DFT results

NbBa3F10 in Cmcm / r²SCAN / theoretical band gap: 2.0 eV
NbCuK2S4 in Fddd / r²SCAN+rVV10 / theoretical band gap: 2.2 eV
GaLiRb2F6 in R-3m / r²SCAN / theoretical band gap: 7.5 eV
NaLiSi2O5·2H2O in C2/c / r²SCAN / theoretical band gap: 5.7 eV